Simulation summary

otherwise clean Ge(001)-2×1 under +1.5% in-plane strain, reaction H* + H* → H2(g) (recombinative desorption) at neighbouring atoms of two dimers in one row (Ge-H and Ge-H), slab model with a 2.64 nm² lateral cell; transition-state theory on r²SCAN+rVV10 (remark: this method missed its lab check on barriers); log10(k/s⁻¹) at 300 °C 0.2; log10(k/s⁻¹) at 400 °C 2.2; log10(k/s⁻¹) at 500 °C 3.6